{"compound": "orthorhombic ThOs2B2", "space_group": "Fddd", "system": "lanthanum incorporated on the thorium sublattice, substituted fraction x = 1/6", "method": "MACE-MPA-0 (machine-learned potential)", "energy of substitution [eV]": 0.41}
{"compound": "hexagonal Ta3WN4", "space_group": "P-6m2", "system": "molybdenum incorporated on the tungsten sublattice, substituted fraction x = 1/4", "method": "PBE", "energy of substitution [eV]": -0.48}
{"compound": "Heusler LiAg2Sn", "space_group": "Fm-3m", "system": "In substituting for Sn, 1 in 8", "method": "PBE+rVV10L", "remark": "doubtful: it includes the strain energy of another functional's geometry", "energy of substitution [eV]": 0.06}
{"compound": "NaZnSb", "space_group": "P4/nmm", "system": "Au substituting for Zn, 1 in 8", "method": "PBEsol", "energy of substitution [eV]": -0.09}
{"compound": "trigonal Si2CGe", "space_group": "P3m1", "system": "sulfur incorporated on the carbon sublattice, substituted fraction x = 1/9", "method": "PBE", "energy of substitution [eV]": -0.54}
{"compound": "rhombohedral MgZnSiGeO6", "space_group": "R3", "system": "cadmium incorporated on the magnesium sublattice, substituted fraction x = 1/4", "method": "PBE", "energy of substitution [eV]": 4.03}
{"compound": "wurtzite boron phosphide", "system": "gallium incorporated on the boron sublattice, substituted fraction x = 1/18", "method": "LDA", "remark": "doubtful: it includes the strain energy of another functional's geometry", "energy of substitution [eV]": 2.02}
{"compound": "NiPS", "space_group": "P213", "system": "Se substituting for S, 1 in 8", "method": "SevenNet-l3i5 (machine-learned potential)", "energy of substitution [eV]": 0.18}
{"compound": "tetragonal Ga2SbBi", "space_group": "I-42d", "system": "tellurium incorporated on the bismuth sublattice, substituted fraction x = 1/8", "method": "PBE", "remark": "doubtful", "energy of substitution [eV]": -0.44}
{"compound": "fcc Ir", "space_group": "Fm-3m", "system": "Fe substituting for Ir, 1 in 27", "method": "PBEsol", "energy of substitution [eV]": -0.26}
{"compound": "germanium", "system": "gallium substitutional, substituted fraction x = 1/32", "method": "r2SCAN", "energy of substitution [eV]": 0.10}
{"compound": "NiS", "space_group": "P-3m1", "system": "Se substituting for S, 1 in 18", "method": "vdW-DF-cx", "remark": "doubtful: it includes the strain energy of another functional's geometry", "energy of substitution [eV]": 0.62}
{"compound": "Ga2Al4As2PSb3", "space_group": "Pm", "system": "Si substituting for Ga (next to 1 As, 1 P and 2 Sb), 1 in 4", "method": "PBEsol", "remark": "doubtful", "energy of substitution [eV]": 1.09}
{"compound": "HfZrSi2O8", "space_group": "I-4m2", "system": "Bi substituting for Hf, 1 in 4", "method": "SevenNet-0 (machine-learned potential)", "energy of substitution [eV]": 8.27}
{"compound": "rhombohedral ScGeSbTe4", "space_group": "R3m", "system": "magnesium incorporated on the antimony sublattice, substituted fraction x = 1/4", "method": "MACE-MPA-0 (machine-learned potential)", "remark": "doubtful: it includes the strain energy of another functional's geometry", "energy of substitution [eV]": -1.75}
{"compound": "trigonal TiW2", "space_group": "P-3m1", "system": "zirconium incorporated on the titanium sublattice, substituted fraction x = 1/9", "method": "PET-OMAD-S (machine-learned potential)", "energy of substitution [eV]": 0.72}
{"compound": "orthorhombic W2MoGe2Si4", "space_group": "Fmm2", "system": "vanadium incorporated on the tungsten sublattice (next to 2 Ge and 8 Si), substituted fraction x = 1/6", "method": "r2SCAN+SOC", "remark": "doubtful: it includes the strain energy of another functional's geometry", "energy of substitution [eV]": -0.41}
{"compound": "orthorhombic disodium sulfide", "space_group": "Pnma", "system": "cadmium incorporated on the sodium sublattice (3-fold site), substituted fraction x = 1/16", "method": "MACE-MPA-0+D3(BJ) (machine-learned potential)", "energy of substitution [eV]": 1.82}
{"compound": "monoclinic Ta2NbP3", "space_group": "C2", "system": "tungsten incorporated on the tantalum sublattice (site 1 of 2), substituted fraction x = 1/10", "method": "MACE-MPA-0 (machine-learned potential)", "energy of substitution [eV]": 0.91}
{"compound": "hexagonal NbCu", "space_group": "P63/mmc", "system": "scandium incorporated on the niobium sublattice, substituted fraction x = 1/16", "method": "PET-MAD-S 1.6 (machine-learned potential)", "remark": "doubtful: it relaxed to a cell whose proportions differ from the given one's by over 8%", "energy of substitution [eV]": -1.07}
{"compound": "hexagonal MgRh6As4", "space_group": "P-6m2", "system": "nickel incorporated on the rhodium sublattice (4-fold site), substituted fraction x = 1/18", "method": "r2SCAN", "energy of substitution [eV]": 0.50}
{"compound": "rhombohedral ZnCdGeSiO6", "space_group": "R3", "system": "gallium incorporated on the cadmium sublattice, substituted fraction x = 1/4", "method": "PBEsol", "energy of substitution [eV]": 0.44}
{"compound": "RbSn2AsBr2", "space_group": "P-6m2", "system": "S substituting for Br, 1 in 8", "method": "r2SCAN", "remark": "doubtful", "energy of substitution [eV]": 0.87}
{"compound": "CsCd4As3", "space_group": "P4/mmm", "system": "Rb substituting for Cs, 1 in 4", "method": "PET-MAD-S 1.6+D3(BJ) (machine-learned potential)", "energy of substitution [eV]": 0.21}
{"compound": "La2O2Se", "space_group": "P-3m1", "system": "As substituting for Se, 1 in 6", "method": "PBE", "energy of substitution [eV]": 2.79}
{"compound": "tetragonal tin(IV) selenide", "space_group": "I41/amd", "system": "aluminum incorporated on the tin sublattice, substituted fraction x = 1/8", "method": "PBEsol", "remark": "doubtful: it includes the strain energy of another functional's geometry", "energy of substitution [eV]": -0.42}
{"compound": "orthorhombic Mg3ZnO4", "space_group": "Pmm2", "system": "nitrogen incorporated on the oxygen sublattice (site 3 of 4), substituted fraction x = 1/16", "method": "LDA", "remark": "doubtful: it includes the strain energy of another functional's geometry", "energy of substitution [eV]": 5.51}
{"compound": "rhombohedral Cd3GeS4", "space_group": "R3m", "system": "indium incorporated on the germanium sublattice, substituted fraction x = 1/4", "method": "PBE", "remark": "doubtful: it includes the strain energy of another functional's geometry", "energy of substitution [eV]": -0.45}
{"compound": "monoclinic Ti5Pd3Si8", "space_group": "Pm", "system": "gold incorporated on the palladium sublattice (site 1 of 3), substituted fraction x = 1/6", "method": "PBE", "remark": "doubtful: it includes the strain energy of another functional's geometry", "energy of substitution [eV]": 1.52}
{"compound": "3C-silicon carbide", "system": "phosphorus incorporated on the carbon sublattice, substituted fraction x = 1/27", "method": "MS2", "remark": "doubtful: it includes the strain energy of another functional's geometry", "energy of substitution [eV]": 2.30}
{"compound": "orthorhombic InGaAlN3", "space_group": "Imm2", "system": "silicon incorporated on the indium sublattice, substituted fraction x = 1/5", "method": "PBEsol", "energy of substitution [eV]": -1.66}
{"compound": "YLuTa2O8", "space_group": "P2", "system": "Ti substituting for Ta (site 2 of 2), 1 in 4", "method": "WC", "energy of substitution [eV]": 2.10}